DFT results

At the PBEsol on HSE06 geometries level, C on O's site next to a vacancy of O in HfO2 (Pca21) (charge +3, spin 1/2, on the O site with 3 Hf at a mean 2.10 Å and the O site with 4 Hf at a mean 2.18 Å, about C1 symmetry, nucleus: Hf with 6 O at 2.03 to 2.22 Å and 1 C at 2.32 Å, 2.32 Å from the atom with the most spin) (remark: the electron may be partly the host's own; the isotropic part lacks core polarization) shows an isotropic ¹⁷⁷Hf hyperfine coupling a of -10.9 MHz and an axial ¹⁷⁷Hf hyperfine coupling b (A∥ = a + 2b) of 2.16 MHz.